Computed values

KAlSe2 (I-42d) was studied in DFT-r2SCAN, where its mean electronic relative permittivity equals 4.239, its long-wavelength refractive index (mean over directions) equals 2.059 and its birefringence (extraordinary less ordinary index) equals -0.064.